Calculated properties

According to r²SCAN, a Zn atom (bonded to 4 O; 3.59 Å from the defect) at an O vacancy holding one H (charge +1; as H on metal; the missing O was bonded to 1 In, 1 Ga and 1 Zn; nearest metals In at 2.1 Å, Zn at 2.4 Å, Ga at 3.3 Å, In at 3.5 Å and Zn at 3.7 Å) in a-InGaZnO₄ at a low density of 5.24 g/cm³ (remark: such values missed their lab check; a learned potential made the glass; includes a lasting rearrangement of the glass) has a ⁶⁷Zn quadrupolar coupling constant C_Q of -31.1 MHz and a quadrupole asymmetry parameter η of 0.64.